DFT results

At the rev-vdW-DF2 level, CH3NHCH on the (0001) surface of cobalt shows a minimum bond length from adsorbed-species carbon to surface cobalt of 1.90 Å, a minimum bond length from adsorbed-species nitrogen to surface cobalt of 2.07 Å, a maximum C-H bond length within the adsorbate of 1.15 Å, a maximum C-N bond length within the adsorbate of 1.47 Å and an internal N-H bond length of the adsorbate of 1.02 Å.